The (101) surface of GdPd2Si (Pnma) (ending in Gd over Gd and Pd2Si) was studied in r²SCAN, where its outer atoms move out from slab middle (Gd) equals -0.15 Å.